DFT results

Within LAK ΔSCF on r2SCAN geometries, a Zn atom (neighbours O at 1.92, 1.93, 2.01 and 2.02 Å; nearest metal Zn at 2.83 Å; 2.23 Å from the defect) at interstitial H (charge +1; as a hydroxyl; nearest metals Zn at 2.2 Å, Ga at 2.4 Å, Zn at 2.4 Å, In at 2.6 Å and In at 2.8 Å) in amorphous indium gallium zinc oxide with an atomic ratio of In:Ga:Zn = 2:1:1 (remark: not checked against measurements; a learned potential made the glass; without the cell's charged background, about 0.2 eV higher per unit of positive charge) is found to have a ΔEB(Zn 2p) with respect to the pristine-film Zn average of 0.21 eV.

Within r2SCAN + T-matrix and Boltzmann transport, the Ge vacancy in rutile germanium oxide (q = -4, defect density 1×10²⁰ cm⁻³, without phonon-carrier scattering, orientational average) (remark: this method missed its lab check on dopants that give free carriers; the defect's scattering is probably a little low; the change in the bonds probably reaches beyond the atoms calculated; a lower structure may have been missed; this charge state may not be the stable one) is found to have a lattice contribution to thermal conductivity at 300 K including boundary scattering with Lb = 20 nm of 11.3 W m⁻¹ K⁻¹, a lattice contribution to thermal conductivity at 300 K including boundary scattering with Lb = 100 nm of 18.2 W m⁻¹ K⁻¹ and a lattice contribution to thermal conductivity at 300 K including boundary scattering with Lb = 1000 nm of 27.1 W m⁻¹ K⁻¹.

Within CCSD(T)//ωB97X-D3(BJ), the gas-phase dissociative ionization e⁻ + SiF3(NCO) → SiF3⁺ + NCO + 2 e⁻ (remark: not checked against measurements) is found to have a thermochemical threshold at 0 K of 14.61 eV.

The etch step (*Ge)2(*SiF)GeF → the surface without it + GeF2(g) (GeF2 leaving, with its neighbour's F) on Si0.5Ge0.5(100) (2×1) reconstruction with one F on each atom of the dimers (A = 1.22 nm² per surface cell) was studied in rev-vdW-DF2//r2SCAN+rVV10 (remark: r2SCAN+rVV10 missed its lab check on barriers; for the first to leave a perfect terrace; its electronic state is in doubt; one random arrangement of the alloy), where its activation energy equals 3.48 eV and its reverse barrier height referenced to an intermediate equals 0.76 eV.

The point defect v_O in monoclinic hafnium dioxide (charge -1, spin 1/2, on the O site with 4 Hf at a mean 2.20 Å, about C1 symmetry, nucleus: Hf with 6 O at 2.09 to 2.21 Å, 3.26 Å from the atom with the most spin) was studied in r2SCAN on HSE06 geometries (remark: hardly checked against measurements for such a metal; the orbital term is left out, and may be large; the isotropic part lacks core polarization), where its isotropic hyperfine coupling constant of ¹⁷⁷Hf equals -20.7 MHz and its axial hyperfine constant b of hafnium-177 with A∥ = a + 2b equals 6.71 MHz.

GaN (P63mc) with O on 2.78% of the N sites (1.2×10²¹ cm⁻³) (periodic array of neutral dopants, at the undoped r2SCAN lattice, no spin-orbit coupling) was studied in TASK on r2SCAN geometries (remark: the same calculation in HSE06 missed its lab check), where its computed bandgap shift upon doping, measured between the host-like band edges equals -0.151 eV.

an O vacancy with added 2 H near the interface of SiO2 on the polar faces of 4H-SiC (depth 0.9 Å from interface 1 into amorphous SiO2, 4H-SiC Si face (0001)) was studied in HSE (remark: one site in one model; the passivant doesn't stay bonded at the defect; not checked against measurements), where its total binding energy with respect to 2 isolated H atoms (positive = stable), with the charge state held at +2 equals 6.06 eV and its binding energy (positive if bound) relative to 2 free H atoms (Fermi level at the VBM of 4H-SiC) equals 6.06 eV.

Within r2SCAN + defect scattering theory, off-center Cl on Zr's site in ZrSi (Cmcm) (remark: not checked against measurements) is found to have a Δρ0,avg/c in the dilute limit of 55.8 μΩ cm per at.%, a Δρ0,a/c in the dilute limit of 69.1 μΩ cm per at.%, a Δρ0,b/c in the dilute limit of 52.8 μΩ cm per at.% and a c-axis residual resistivity per atomic percent in the dilute limit of 45.5 μΩ cm per at.%.